First-principles data

At the DFT-HSE06 level, Tl2HgSiSe4 (space group I-42m) (remark: without LO-TO splitting) shows a highest optical phonon frequency at Γ of 408 cm^-1.